SG4 gives Ga2VPO8 in P-4 an effective mass of electrons of 2.80 m₀.
HSE06 predicts that Pb substituting for Sn in Zr5Sn3P in P63/mcm (1 in 12) has a substitution energy E_sub of 0.67 eV.
PBEsol+DMFT gives VSnPt2Se8 in C2/m a largest screened d-shell local moment in the paramagnetic phase of 1.737 μB, a maximum short-time (τ = 0) d-shell moment of 2.308 μB and a mass enhancement m*/m of 2.566.
LDA predicts that the (010) surface of CdHg2STe2 in Cmc21 (7.7 Å film) has an ionization potential (IP) of 5.41 eV.
PBEsol gives a Re-on-Ge substitution in thortveitite-type indium digermanate (1 out of 8) (remark: doubtful: the moment doesn't fit the electron count, so bands are partly filled on this k-mesh) a M_tot per cell of 2.124 μB and a highest spin moment of any atom of 0.845 μB.
LDA gives B substituting for Si in Cs2SiF6 in Fm-3m (1 in 4) a substitution energy E_sub of 7.84 eV.
SOGGA gives InBiSb2Ga2Te9 in Cm (remark: doubtful: it includes the strain energy of another functional's geometry) a Bi2Sb2Ga2Te9–In2Sb2Ga2Te9 mixing energy (C2/m endmembers as reference) of 2.494 meV/atom.
PET-OMat-S (machine-learned potential) gives Au2ZnGa2 in P-3m1 a mean atomic volume of 18.7 Å³/atom.
optB88-vdW gives a Zr2AuAg(110) slab in P4mm (film thickness 4.9 Å) a N(E) within ~0.2 eV of EF of 1.189 states/eV per atom.
PBEsol gives Ti3Mo2Zn in P4/mmm a bulk modulus B of 152 GPa.
SevenNet-l3i5 (machine-learned potential) gives SrBi2ZrO6 in R3 a heat of formation of -2.18 eV/atom.
HSE06 gives a S-on-N substitution (site 2 of 2) in orthorhombic zinc silicon nitride in Pna21 (1 out of 16) (remark: doubtful: it includes the strain energy of another functional's geometry) a substitution energy E_sub of 4.13 eV.
r2SCAN gives a neutral O monovacancy (site 2 of 4) in NaScAs2O7 in C2 (33-atom supercell, referenced to the pure elements) a defect formation energy of 2.56 eV.
LDA predicts that a (001)-oriented film of FeCo6Ni2 (roughly 10 angstroms thick, using the ordered phase's crystallographic axes, outermost cobalt atoms replaced by palladium) has a N(E) within ~0.2 eV of EF of 1.223 states/eV per atom, a spin polarisation of the electronic states near the Fermi level of -66.49 % and a highest spin moment of any atom of 2.723 μB.
LDA predicts that the (11-20) surface of KIrF6 (potassium hexafluoroiridate(V)) in R-3m (film thickness 3.8 Å) has a highest spin moment of any atom of 1.156 μB.
HSE06 predicts that a neutral O monovacancy (next to 1 Mo) in Sr4MoVO8 in Cmmm (28-atom supercell, referenced to the pure elements) (remark: doubtful: it includes the strain energy of another functional's geometry) has a defect formation energy of 5.48 eV.
HSE06 predicts that a neutral Te monovacancy (next to 1 Mg and 3 Zn) in MgZnTe2 in Pnma (32-atom supercell, referenced to the pure elements) (remark: doubtful: it includes the strain energy of another functional's geometry) has a defect formation energy of 3.04 eV.
PBEsol predicts that Li substituting for Ti (site 1 of 2) in BaTiO3 in C2221 (1 in 6) has a M_tot per cell of 3 μB and a highest spin moment of any atom of 0.284 μB.
PBEsol gives a V5MoFe4(110) slab in P4/mmm (film thickness 4.1 Å) a vacuum work function of 4.68 eV.
optPBE-vdW gives Au substituting for Cu in Zr3PdCu2Al3 in P-62m (1 in 12) (remark: doubtful: it includes the strain energy of another functional's geometry) a substitution energy E_sub of -0.62 eV.
HSE06 gives a V2NiCu(110) slab in P4/mmm (film thickness 7.0 Å) a vacuum work function of 4.08 eV.
HSE06 predicts that ErH3O3 in P63/m (remark: not the ground state) has a net magnetic moment μ of 0.43 μB per atom.
r2SCAN gives neutral interstitial S in PbSnSSe in R3m (32-atom supercell, referenced to the pure elements) (remark: doubtful: it includes the strain energy of another functional's geometry) a defect formation energy of 1.89 eV.
r2SCAN+SOC gives a Sc5Ag4In(110) slab in P4/mmm (film thickness 9.6 Å) a computed electronic band gap of 0.00 eV.